| formula | system | functional | remark | energy relative to the average O site, charge +1 [eV] |
|---|---|---|---|---|
| H_i in a-In-Sn-Zn-O (In:Sn:Zn = 1:1:1) | mean over O sites coordinated by 2 In and 1 Zn | r²SCAN | a learned potential made the glass; not checked against measurements | -0.48 |